Simulation summary

1. MnFe2 (Fmmm): MEAM (force field) lowest zone-centre optic mode frequency (negative when imaginary) 102.2 1/cm
2. ZrRuNiSi2 (I-4m2): GGA-PBE lowest zone-centre optic mode frequency (negative when imaginary) 137.3 1/cm
3. CdZn4Te5 (R3m): GGA-PBEsol lowest zone-centre optic mode frequency (negative when imaginary) 22.16 1/cm
4. trigonal In2AlAs2Sb (P3m1): MACE-MPA-0 (machine-learned potential) lowest zone-centre optic mode frequency (negative when imaginary) 38.40 1/cm